RPBE on r2SCAN geometries gives Co on Si's site in RhSi (Pnma) (rich limits set by the pure elements or spontaneous vacancies, ignoring other compounds) (remark: not checked against measurements) a defect formation energy of dissolved Co, Rh-rich chemical potentials, bulk Co reference of 1.21 eV and a defect formation energy of dissolved Co, Si-rich chemical potentials, bulk Co reference of 2.79 eV. RPBE on rescaled r2SCAN geometries gives N bound to the W vacancy in W2C (P-31m, No. 162) (relative to the vacancy-free host, N adjacent to 5 W and 2 C, NH3 as N source and H2 as by-product, pure W as reservoir for the removed W) (remark: not checked against measurements) an energy of solution ΔE_sol (ZPE not included) of 2.66 eV and a dissolution energy with r2SCAN zero-point correction of 2.26 eV. r²SCAN predicts that the tungsten interstitial (W_i) in Ta4N5 (I4/m, No. 87) (remark: not checked against measurements) has a W defect formation energy (reference: elemental bulk W) of 2.94 eV. r²SCAN predicts that C bound to the N vacancy in Ta5N6 (P63/mcm, No. 193) (C neighbouring 5 Ta and 1 N, vacancy creation included, C from CH4 precursor giving off H2, N removed to its elemental phase) (remark: not checked against measurements; the real crystal is probably full of vacancies, unlike this ideal one) has an energy of solution ΔE_sol (ZPE not included) of 2.37 eV and a dissolution energy including zero-point vibrational energy of 1.83 eV. r²SCAN predicts that Ge on Al's site in RhAl (Pm-3m) (rich limits set by the pure elements or spontaneous vacancies, ignoring other compounds) (remark: not checked against measurements) has a defect formation energy of dissolved Ge, Rh-rich chemical potentials, bulk Ge reference of -0.14 eV and a defect formation energy of dissolved Ge, Al-rich chemical potentials, bulk Ge reference of 1.64 eV. PBEsol on r2SCAN geometries predicts that a substitutional rhodium atom (Rh_Ru) in Ru (P63/mmc, No. 194) (remark: not checked against measurements) has a Rh defect formation energy (reference: elemental bulk Rh) of -0.02 eV. PBEsol on r2SCAN geometries predicts that lanthanum incorporated on the tantalum sublattice (La_Ta) in TaSi2 (P6222, No. 180) (rich limits from the elemental reference phases or the onset of spontaneous vacancy formation, neglecting secondary compound phases) (remark: not checked against measurements) has a defect formation energy of dissolved La, Ta-rich chemical potentials, bulk La reference of 3.93 eV and a defect formation energy of dissolved La, Si-rich chemical potentials, bulk La reference of 2.19 eV. r²SCAN predicts that potassium incorporated on the aluminum sublattice (K_Al) in Ru2Al3 (I4/mmm, No. 139) (lowest of the nonequivalent sites, elemental-reference or zero-vacancy-energy bounds for the rich limits, equilibrium with other compounds disregarded) (remark: not checked against measurements) has a defect formation energy of dissolved K, Ru-rich chemical potentials, bulk K reference of 5.66 eV and a defect formation energy of dissolved K, Al-rich chemical potentials, bulk K reference of 6.94 eV.